{"formula": "amorphous InGaZnO4", "case": "O atom (bonded to 1 In, 1 Ga and 1 Zn; to 1 In, 1 Ga and 2 Zn without the defect; 2.93 Å from the defect) at an O vacancy (charge +2; the missing O was bonded to 1 Ga and 2 Zn; nearest metals Zn at 2.3 Å, Zn at 3.0 Å, Ga at 3.4 Å, Zn at 3.5 Å and Ga at 3.6 Å)", "xc": "HSE06 on r2SCAN geometries", "remark": "such values missed their lab check; a learned potential made the glass; includes a lasting rearrangement of the glass", "¹⁷O C_Q [MHz]": 2.96}
{"formula": "CH2CHCC on the (10-15) surface of ruthenium", "xc": "rev-vdW-DF2", "remark": "this method missed its lab check", "E_f (vs. CH4(g), H2(g)) [eV]": 2.87}